compound & method & remark & result \\
\hline
Cr(110) on Si-ended RuSi(111) (caesium chloride structure) & r2SCAN+rVV10 & - & work of separation 3.74 J/m²; work of adhesion (at most twice the metal's surface energy) 3.74 J/m²; contact angle 79 degrees; spacing 1.83 Å \\
F-43m ZnSe(110) on P63/mmc BN(0001) & r2SCAN+rVV10 & - & work of separation 0.24 J/m²; shortest distance across 3.37 Å; interface dipole 0.20 eV \\
I41md TaAs(103) on F-43m SiGe(110) & r2SCAN+rVV10 & this method failed a lab check: work of separation & work of separation 1.59 J/m² \\
orthorhombic LaYO$_{3}$(100)/tetragonal AlInAs$_{2}$(112) [zincblende (110)] interface & r2SCAN+rVV10 & - & work of separation 1.66 J/m²; shortest distance across 1.76 Å; interface dipole -1.22 eV \\
orthorhombic ScAlO$_{3}$(100)/orthorhombic perovskite BaTiO$_{3}$(010) interface & r2SCAN+rVV10 & - & work of separation 1.65 J/m²; shortest distance across 1.89 Å; interface dipole 0.55 eV \\
loellingite FeAs$_{2}$(101)/cubic ZnGa$_{2}$O$_{4}$(100) interface & r2SCAN+rVV10 & - & work of separation 1.73 J/m²; shortest distance across 1.88 Å; interface dipole -0.55 eV \\
Cu(001)/SrMoO$_{4}$(112) & r2SCAN+rVV10 & this method failed a lab check: a work of adhesion's change between two substrates & work of separation 0.84 J/m²; work of adhesion (at most twice the metal's surface energy) 0.84 J/m²; contact angle 126 degrees \\
P42/mnm MgF2(110) on Pnma YCuS2(100) & r2SCAN+rVV10 & - & work of separation 1.15 J/m²; shortest distance across 2.32 Å; interface dipole -0.01 eV \\